Simulation summary

Crystal & Space group & System & Theory & Remark & Result \\
\hline
RuO₂ (ruthenium dioxide) & P4₂/mnm, #136 & Ar interstitial migration, in the slowest direction, within the (001) plane & r2SCAN+rVV10 + harmonic transition-state theory on rescaled r2SCAN geometries and vibrations & not checked against measurements; run without spin, though r2SCAN would give the crystal moments; the small cell strains the interstitial, raising its energy; most of the impurity would be trapped at vacancies, so a measured diffusivity would be lower; reaching this path from the most stable site may cost more & log10 of the diffusion coefficient in m²/s at 100 °C -24.6; log10 of the diffusion coefficient in m²/s at 400 °C -16.8; log10 of the diffusion coefficient in m²/s at 800 °C -13.2; diffusion Ea (local Arrhenius slope, 400 °C) 1.30 eV; log₁₀[D₀/(m² s⁻¹)] at 400 °C -7.1 \\
additional He atom in a-Ti₃₅Al₁₅N₅₀ & - & mean over cells, no tunneling & PBEsol + harmonic transition-state theory on rescaled r2SCAN geometries and vibrations & not checked against measurements; the glass itself settled at a site, which makes this unsure; leaves out a cell with no converged saddle; for H in metallic glasses such barriers are mostly above the measured ones; a learned potential made the glass; may be off by several orders of magnitude & log10 of the diffusion coefficient in m²/s at 25 °C -39.9; log10 of the diffusion coefficient in m²/s at 100 °C -33.2; log10 of the diffusion coefficient in m²/s at 400 °C -21.3 \\